crystal, symmetry, case, method, remark, result
NiHfSr₂O₆, #123, -2.25% (110) biaxial strain, LDA, "doubtful: the average over energy may be far from the value at the Fermi level itself, and can even change the other way", DOS within ~0.2 eV of E_F 0.962 states/eV per atom
GaAg₈, #139, -, r²SCAN, doubtful, DOS within ~0.2 eV of E_F 0.288 states/eV per atom
ordered LaGe₀.₂₅Si₀.₇₅, #25, -1.5% (001) biaxial strain, r²SCAN, -, DOS within ~0.2 eV of E_F 0.844 states/eV per atom; energy relative to the unstrained structure 5.155 meV per atom; mean in-plane stress σ_∥ (positive = tensile) -2.189 GPa
antimony phosphide, #12, external pressure of 0.5 GPa, mBEEF, -, DOS within ~0.2 eV of E_F 0.208 states/eV per atom; Fermi-surface average of v_F 10.48 10⁵ m/s